Simulation summary

With PBEsol on r²SCAN+rVV10 geometries, we obtain for a slab model of the orthorhombic Pca21 HfO2 (010) surface (free-standing, 6 cation layers) (polar axis c, with 2 HF taken up on each face per 26 Å² cell) (remark: not checked against measurements; the bare film is only metastable) an energy change from the bare film (per HF taken up, negative if favorable) of -2.288 eV.

Calculations on a slab model of the orthorhombic Pca21 ZrO2 (011) surface (free-standing, 8 cation layers) (polar axis c, with 3 NH3 taken up on each face per 38 Å² cell) with r²SCAN on r²SCAN+rVV10 geometries (remark: not checked against measurements; includes the effect of the field from its faces' net charge; the bare film is only metastable; it may have no barrier to the lower form; only metastable) yield an energy change from the bare film (per NH3 taken up, negative if favorable) of -0.931 eV.

Calculations on a free-standing (010) film of 6 cation layers cut from antipolar orthorhombic (Pbca) Hf0.5Zr0.5O2 (indexed on a 10.0 × 5.2 × 5.1 Å cell, Hf and Zr in alternate planes, with 2 × (O replaced by 2 F) on each face per 51 Å² cell) with PBEsol on r²SCAN+rVV10 geometries (remark: not checked against measurements; the bare film is only metastable) yield an energy change from the bare film (per O replaced by 2 F, taking up HF and giving off H2O, negative if favorable) of -2.711 eV.